{"formula": "(OH + H)/Si(100)-(2×1) at one pair per dimer with all OH along the same edge of the row", "case": "reaction O-H* + InMe3 → O-InMe2* + CH4 (first ligand exchange), cell area 1.18 nm²", "xc": "transition-state theory on rev-vdW-DF2//r²SCAN+rVV10", "remark": "r2SCAN+rVV10 missed its lab check on barriers", "base-10 logarithm of the forward reaction rate (s⁻¹ per vacant site) for the gaseous reactant at 1 Torr and 100 °C": 4.1, "base-10 logarithm of the forward reaction rate (s⁻¹ per vacant site) for the gaseous reactant at 1 Torr and 200 °C": 3.4, "base-10 logarithm of the forward reaction rate (s⁻¹ per vacant site) for the gaseous reactant at 1 Torr and 300 °C": 2.9, "base-10 logarithm of the forward reaction rate (s⁻¹ per vacant site) for the gaseous reactant at 1 Torr and 400 °C": 2.6, "log10 of the rate constant (s⁻¹) for reaction from the adsorbed state at 100 °C": 7.6, "log10 of the rate constant (s⁻¹) for reaction from the adsorbed state at 200 °C": 8.9}
{"formula": "α-cristobalite SiO2(101) with 4.9 Si-H per nm²", "case": "etch step (*O)3SiH + HF(g) → (*O)2SiHF + *OH (HF breaking the Si-O back bond), 1.63 nm² cell", "xc": "transition-state theory on HSE06-D3(BJ)//r²SCAN+rVV10 with a CCSD(T) cluster correction", "remark": "r2SCAN+rVV10 missed its lab check on barriers", "base-10 logarithm of the reaction rate in s⁻¹ per unoccupied site, starting from the gaseous reactant at 1 Torr and 25 °C": -15.2, "base-10 logarithm of the reaction rate in s⁻¹ per unoccupied site, starting from the gaseous reactant at 1 Torr and 250 °C": -7.6, "base-10 logarithm of the reaction rate in s⁻¹ per unoccupied site, starting from the gaseous reactant at 1 Torr and 600 °C": -3.5, "log10 of the rate constant in s⁻¹ for reaction from the adsorbed state at 25 °C": -9.5, "log10 of the rate constant in s⁻¹ for reaction from the adsorbed state at 250 °C": -0.4}